Calculated properties

compound  space group  theory  remark  formation energy [eV/atom]
LuYAl2O6  Fm-3m  MACE-MPA-0 (machine-learned potential)  -  -3.32
Pb2SnHf3O9  P4/mmm  PBE  doubtful  -2.52